According to PBEsol on HSE06 geometries, substitutional chromium on the lanthanum site (CrLa) in A-type La<sub>2</sub>O<sub>3</sub> (charge -1, spin 2, about C1 symmetry, nucleus: La with 7 O at 2.34 to 2.77 Å, 4.03 Å from the atom with the most spin) (remark: hardly checked against measurements for such a metal; the isotropic part lacks core polarization) has an isotropic ¹³⁹La hyperfine coupling a of 2.18 MHz and an axial ¹³⁹La hyperfine coupling b (A∥ = a + 2b) of 0.34 MHz.